Computed values

Crystal	Case	Method	Remark	Result
CH3C(CH)(O)O* → CH3C(C)(O)O* + H* on Ir(100)	-	optB88-vdW//rev-vdW-DF2	the same calculation in rev-vdW-DF2 missed its lab check	activation barrier from the adsorbed reactant 0.83 eV
atomic Rh adsorbed on Rh(111) precovered with 11.9 Zn per nm²	1.01 nm² cell	RPBE//rev-vdW-DF2	the same calculation in rev-vdW-DF2 missed its lab check on clean surfaces	formation energy (against Rh(s)) 0.15 eV; change in adsorption energy from the clean surface (positive if weaker) -1.21 eV
the aqueous conversion of [Mg(C6H6O7)(H2O)3] (octahedral, singlet, ligand bound by 1 alcohol OH and 2 carboxyl O, protonated at carboxyl O and coordinated alcohol O) to [Mg(C6H6O7)(H2O)5] (octahedral, singlet, ligand bound by 1 carboxyl O, protonated at alcohol O and carboxyl O)	balanced by liquid water; ligand, in any protonation state: citrate	r2SCAN-D4/SMD//B3LYP-D4 with no outer waters	not checked against measurements	standard Gibbs energy change at 25 °C 22.1 kJ/mol
SiH2Cl2* dissociation into SiHCl2* and H* on Si-terminated TaSi2(10-12) with 6.5 preadsorbed I atoms per nm²	supercell area of 1.53 nm²	r2SCAN+rVV10//rev-vdW-DF2	the same calculation in rev-vdW-DF2 missed its lab check on clean surfaces' barriers; the surface itself rearranges; an adsorbed state may be short-lived; it may split as it lands; the barrier may be too high, as the path starts above the reactants' lowest state; the layer rearranges into a higher form than its reference, and a lower one may exist; the search may have missed a lower arrangement of the layer	activation barrier from the adsorbed reactant 2.98 eV
F-modified Al(111) (7.3 F nm⁻² added to the bare surface)	recoil ejection of AlF from the surface, T = 0 K, supercell area 0.83 nm², one trajectory following a 9.413 eV outward normal recoil of the whole AlF species, with its Al atom 1.58 Å deeper than the topmost atom and 3 Al–F bonds to the surface	r2SCAN molecular dynamics	-	kinetic energy of the AlF along the normal (at 129.48 fs) 0.78 eV
pristine (10-10) facet of β-phase Si3N4	surface Si atom (bonded to 3 N, and to O of the adsorbate; 0.2 Å above the adsorbate-free surface's top heavy atom) beside intact adsorbed H2O, adsorbed at a surface density of 0.76 × 10¹⁴ per cm²	r2SCAN on r2SCAN+rVV10 geometries	-	Bader charge of Si (ground state) 3.10 e; Bader charge of Si (with the core hole, counting its charge) 3.11 e
gaseous MoI5	name: molybdenum pentaiodide	binary-encounter-Bethe (BEB) theory on G0W0 levels//ωB97X-D3(BJ)	not checked against measurements	total electron-impact ionization cross section at 10 eV 1.52 Å²; total electron-impact ionization cross section at 12 eV 5.20 Å²; total electron-impact ionization cross section at 15 eV 12.2 Å²; total electron-impact ionization cross section at 20 eV 20.7 Å²; total electron-impact ionization cross section at 30 eV 30.0 Å²; total electron-impact ionization cross section at 50 eV 34.5 Å²
(111) surface of platinum with 25% of its fcc hollows occupied by oxygen in a 2×2 superstructure	C atom (in C5H4N; bonded to H and 2 C; 3.1 Å above the adsorbate-free surface's top heavy atom; one of 2 alike) of reacted pyridine (split into C5H4N (on O and Pt) and H (on Pt)), adsorbed at a surface density of 0.94 × 10¹⁴ per cm²	r2SCAN on r2SCAN+rVV10 geometries	other products may be lower	Bader charge of C (ground state) 0.09 e; Bader charge of C (with the core hole, counting its charge) -1.27 e; adsorbate's gain of Bader electrons with the core hole (which overstates the charge transfer) 0.54; range of the initial-state C 1s shifts over the like atoms (highest less lowest) 0.10 eV